The band of the antisymmetric Hf-Cl stretch of Cl bonded to Hf (one mode per cell) at the reacting site after the step Zr-O-H* + HfCl4 → Zr-O-HfCl3* + HCl (earlier: ZrCl4 binds at O-H and loses Cl as HCl, then H2O replaces the grafted group's Cl with OH, releasing HCl (three times)) on alpha-cristobalite SiO2 (101) surface carrying 4.9 × 10¹⁴ single silanols/cm² (lateral cell size 1.6 nm²) was studied in GGA-PBEsol (remark: not checked against measurements; the product may have lower forms; less sure, as it couples to atoms that were held; rough, from few k-points), where its infrared intensity (per cell, summed over both in-plane directions) equals 91 km/mol.